Computed values

## amorphous InGaZnO4 with a low mass density of 5.53 g cm⁻³, O atom (bonded to 2 In, 1 Ga and 1 Zn at 1.98 to 2.30 Å), pristine, quenched model 7
HSE06 on r²SCAN geometries results
remark: such values missed their lab check; a learned potential made the glass
electric quadrupole coupling constant C_Q of the O-17 nucleus: 3.27 MHz